Calculated properties

Within r2SCAN meta-GGA, an In atom (with a share of the trapped electrons; neighbours O at 2.16, 2.18, 2.21 and 2.37 Å; nearest metal In at 2.92 Å; 2.87 Å from the defect) at interstitial H (charge -1; as a hydroxyl; nearest metals Ga at 2.4 Å, In at 2.8 Å, In at 2.9 Å, In at 3.1 Å and Ga at 3.1 Å) in non-crystalline In–Ga–Zn oxide with [In]:[Ga]:[Zn] = 3:2:1 (remark: such values missed their lab check, which had only other elements; a learned potential made the glass; metals trap two of the electrons, and in HSE06 such forms are almost never as stable as charge +1; includes a lasting rearrangement of the glass) is found to have a ¹¹⁵In C_Q of 188 MHz and a η (EFG) of 0.77.